With HSE06@PBE, we obtain for a neutral vacancy on the sulfur sublattice (VS) in CaSeS [Cc] (periodic cell with 24 atoms) a calculated widest gap near the Fermi level of 1.635 eV and a calculated gap between filled and empty levels of 1.635 eV. Calculations on a lead-on-tin substitution (PbSn) in hexagonal Ni<sub>3</sub>Sn (substituted fraction x = 1/6) with GGA-PBE (remark: doubtful: it includes the strain energy of another functional's geometry) yield a substitution energy of 1.16 eV. Calculations on a (100) slab of gallium aluminum arsenide (GaAl<sub>2</sub>As<sub>3</sub>) [I-4m2] (10.1 Å thick film) with GGA-PBEsol yield a mean distance to the nearest neighbour of 2.447 Å, a distance between the film's outermost nuclei of 8.527 Å and a shortest distance between two atoms of 2.425 Å. With HSE06@PBE, we obtain for a (001) slab of cubic ruthenium diselenide (5.9 Å thick film) a calculated smallest direct gap of 1.203 eV.